Q: What does r²SCAN give for Ge₃N₈Si₃ in Cc, monoclinic (at 20 GPa)?
A: The volume is 10.5 Å³/atom.

Task: estimate the r2SCAN+rVV10 result for the cadmium indium tin oxide CdIn₂SnO₄ in P3̄m1, trigonal (remark: doubtful).
Answer: density of states at the Fermi level 0.158 states/eV per atom

Q: What does r²SCAN give for InGaS2 in P4/mmm (remark: doubtful)?
A: The mean Fermi velocity is 8.385 10⁵ m/s.

Task: estimate the MACE-MPA-0 (machine-learned potential) result for GeSi₁₁ in P3m1, trigonal.
Answer: formation energy 0.00 eV/atom

Q: What does SevenNet-l3i5 (machine-learned potential) give for Cu₃O₁₂Si₄ in Im3̄, cubic?
A: The formation energy is -1.71 eV/atom.

Q: What does PBEsol give for Ag5CuSn2 in Pmm2 (+1.5% uniaxial strain along [100])?
A: The lattice constant a is 4.783 Å, the lattice constant b is 5.800 Å, the lattice constant c is 5.070 Å, the density is 9.921 g/cm³, the mean distance to the nearest neighbour is 2.857 Å and the shortest distance from Ag to its first shell of neighbours is 2.826 Å.

Q: What does RPBE give for C₂Nb₂STa₂Te in Pmm2, orthorhombic (+3% uniaxial strain along [010], other dimensions held)?
A: The density of states within about 0.2 eV of the Fermi level is 0.416 states/eV per atom, the energy relative to the unstrained cell is 13.65 meV/atom and the uniaxial stress, positive in tension is 9.524 GPa.

Q: What does PBEsol give for GeO₂ in Pccn, orthorhombic (+4.5% biaxial strain in the (001) plane, other dimensions held)?
A: The electron effective mass is 0.36 m_e.

Task: estimate the HSE06@PBE result for Mg3CdSe4 in P-43m.
Answer: calculated smallest direct gap 2.792 eV

Q: What does PBEsol give for intermetallic RuRhCo₂ in Cmmm, orthorhombic (+1.6% biaxial strain in the (001) plane)?
A: The calculated band gap is 0.00 eV.

Task: estimate the rev-vdW-DF2 result for a nanosheet of MoReS₂Se₂ (+1.5% biaxial strain in its plane).
Answer: density of states within about 0.2 eV of the Fermi level 0.579 states/eV per atom

When unstrained TiO2 (anatase, I41/amd) is measured, the smallest direct gap is 3.5 eV.
Task: estimate the WC result for the titanium oxide TiO₂ in P4₂/nmc, tetragonal (on the lattice of ZrO2).
Answer: calculated smallest direct gap 2.014 eV